Computed values

ordered Sn$_{0.5}$GeSi$_{1.5}$N$_4$ [Pm, monoclinic], neutral Si monovacancy (site 3 of 3), pure-element reservoirs, 28-atom supercell by PET-OMat-S+D3(BJ) (machine-learned potential) (remark: doubtful: the cell isn't fully relaxed) -> E$_f$ 11.23 eV
Ca2NCl [R-3m] by PBEsol -> a-axis lattice constant 3.614 angstrom, unit-cell parameter c 19.58 angstrom, D$_{calc}$ 2.916 g cm⁻³, avg. NN distance r$_{NN}$ 2.543 angstrom, shortest interatomic contact 2.417 angstrom; vs experimental value: a = 3.666, c = 19.711 Å
CaSn [Cmcm, orthorhombic], (010) facet, 11.5 Å thick film by PBEsol -> avg. NN distance r$_{NN}$ 3.084 angstrom, extent of the slab's atomic coordinates along the surface normal 8.538 angstrom, shortest interatomic contact 2.941 angstrom
Ti$_3$Co$_3$Ge$_2$Si [P3, trigonal], neutral Co antisite on the Ge site (next to 3 Co and 6 Ti), pure-element reservoirs, 27-atom supercell by r2SCAN+rVV10 -> E$_f$ 2.16 eV